Calculated properties

When tetragonal Fe3Pd2 in I4/mmm is calculated with G0W0@PBEsol, the electron λ_inel (5 eV, G₀W₀ on PBEsol) is 1.3 nm and the IMFP of majority-spin electrons relative to minority-spin electrons at 2 eV (single-shot GW, PBEsol orbitals) is 32.1.